| formula | system | method | remark | result |
|---|---|---|---|---|
| clean Pt(111) surface | one impact of a neutral 6.8 eV Xe atom, incident at 45° from the normal, on a line that passes 1.31 Å from Pt at the top and 1.61 Å from Pt at the top, slab at 0 K, depths below the host's highest atom, negative above it | r²SCAN molecular dynamics | one trajectory, not a mean | slab KE at t = 129.2 fs 0.75 eV; slab KE at t = 135 fs 0.95 eV; slab KE at t = 191.3 fs 1.00 eV; slab KE at t = 243.1 fs 0.69 eV; slab KE at t = 294.7 fs 0.92 eV; slab KE at t = 346.7 fs 1.33 eV |
| clean W(100) surface | one impact of a neutral 15 eV He atom, incident along the normal, on a line that passes 0.70 Å from W at the top and 1.57 Å from W 1.5 Å below the top, slab at 0 K, depths below the host's highest atom, negative above it | r²SCAN molecular dynamics | one trajectory, not a mean | slab KE at t = 0.5 fs 0.00 eV; slab KE at t = 2.9 fs 0.00 eV; slab KE at t = 5.3 fs 0.00 eV; slab KE at t = 7.8 fs 0.00 eV; slab KE at t = 11.1 fs 0.20 eV; slab KE at t = 14 fs 0.56 eV |